Simulation summary

O-phase Ti2NbAl (041)
functional: DFT-r2SCAN
γ_surf: 2.2 J m⁻²

Ti3NiO (Cmcm)
functional: the RPA on the bulk modulus (on r2SCAN's orbitals)
RPA bulk modulus: 176 GPa

monoclinic BaAuO2 (C2/m)
functional: DFT-HSE06
theoretical smallest valence-to-conduction band separation at the same k-point: 2.99 eV
theoretical fundamental gap including spin–orbit effects: 2.76 eV

orthorhombic Ca2RuH4 (Cmcm)
functional: DFT-HSE06
theoretical electronic band gap: 1.3 eV

rhombohedral BaNi4O8 (R-3m)
functional: DFT-HSE06
mean atomic volume: 14 Å³ per atom

hexagonal Sc2Fe3Ir (P63/mmc)
functional: DFT-r2SCAN
theoretical electronic band gap: 0.0 eV

tetragonal Cu2BeGeTe4 (I-42m)
functional: HSE06+D3
Heyd–Scuseria–Ernzerhof (HSE06) bulk modulus B: 64 GPa
shear modulus (HSE06): 32 GPa
HSE06 Young's modulus: 82 GPa
average acoustic velocity: 2.547 km s⁻¹
smallest directional shear modulus: 19.3 GPa

trigonal Mg2VO3 (P-3m1)
functional: r2SCAN+DMFT at 600 K
spectral weight on magnetic ions normalised to the total at the poorer edge of the DMFT energy gap, assigned 0 if there is no gap or a broad band sets it: 92 %

monoclinic ZnRuO4 (010) (P2/c)
functional: DFT-r2SCAN
γ_surf: 0.6 J m⁻²

orthorhombic InO(OH) (Pmn21)
functional: DFT-r2SCAN
formation energy: -1.6 eV/atom

monoclinic Dy7AlS5 (C2/m)
functional: DFT-r2SCAN
remark: 4f moments left out
net spin moment: 0.0 Bohr magnetons per atom

trigonal Nb3Mn7FeIn (10-10) (P3m1)
functional: DFT-r2SCAN
γ_surf: 2.0 J m⁻²

monoclinic TeSe2 (201) (C2)
functional: r2SCAN+rVV10
γ_surf: 0.3 J m⁻²

rhombohedral ordered CdSe0.2S0.8 (R3m)
functional: HSE06+D3
mean atomic volume: 25 Å³ per atom

orthorhombic Ba2Sb2O7 (Imma)
functional: r2SCAN+rVV10
mean atomic volume: 15 Å³ per atom

tetragonal HgCd2 (I4/mmm)
functional: DFT-r2SCAN
theoretical density: 10.32 g/cm³
decomposition energy ΔE_d (compound minus competing phases): -2 meV atom⁻¹
cohesive energy E_c: 0.87 eV/atom
DOS at E_F: 0.28 per eV per atom